| Crystal | Case | Functional | Remark | Vacuum-referenced VBM of the slab's upper half [eV] | LUMO energy of the top half of the slab with respect to the vacuum level [eV] |
|---|---|---|---|---|---|
| GaN(10-10) passivated by one OH on each outermost Ga and one H on each outermost N, with 1.0 HF per nm² adsorbed | cell area 0.99 nm² | HSE06//r2SCAN+rVV10 | a rebuilt layer, which a real surface needn't reach | -7.10 | -3.40 |
| initially bare rutile SnO2(110), after replacing 0.8 O per nm² by 2 Br each | 1.29 nm² cell | HSE06//r2SCAN+rVV10 | sensitive to the slab's thickness | -7.89 | -6.25 |
| hydroxylated α-Al2O3(1-102), with 4.1 terminal OH and 4.1 bridging OH per nm², after adsorbing 6.6 HF per nm² | 1.22 nm² cell | r2SCAN+rVV10 | a rebuilt layer, which a real surface needn't reach; the starting surface has a lower form | -6.71 | -0.89 |
| rearranged form of bare monoclinic ZrO2(001), after replacing 11.2 O per nm² by S | cell area 1.07 nm² | r2SCAN+rVV10 | a rebuilt layer, which a real surface needn't reach | -7.10 | -5.35 |
| Ge(111), with one Cl on each top Ge atom, after adsorbing 14.4 O per nm² | 1.25 nm² cell | HSE06//r2SCAN+rVV10 | a rebuilt layer, which a real surface needn't reach; r2SCAN+rVV10 missed its lab check on level shifts | -6.60 | -4.79 |
| initially bare wurtzite ZnO(10-10) after substituting 2 Br for each of 1.5 O per nm² | cell area 1.34 nm² | r2SCAN+rVV10 | a rebuilt layer, which a real surface needn't reach | -6.14 | -4.65 |
| anatase TiO2(001) with 5.5 O nm⁻² substituted by S, starting from the clean surface | cell area 1.28 nm² | r2SCAN+rVV10 | the starting surface has a lower form | -7.02 | -5.86 |
| initially bare bixbyite Y2O3(111) surface at an adsorbed HBr coverage of 3.1 nm⁻² | cell area 1.94 nm² | r2SCAN+rVV10 | a rebuilt layer, which a real surface needn't reach | -6.53 | -1.96 |
| initially bare 4H-SiC(11-20), after adsorbing 11.2 F per nm² | 1.07 nm² cell | HSE06//r2SCAN+rVV10 | a rebuilt layer, which a real surface needn't reach; r2SCAN+rVV10 missed its lab check on level shifts | -7.02 | -5.25 |
| tetragonal SrTiO3(001) with a TiO2 top layer, originally bare, after O-to-Br substitution of 0.8 O per nm² at 2 Br per replaced O | cell area 1.21 nm² | HSE06//r2SCAN+rVV10 | - | -7.36 | -4.24 |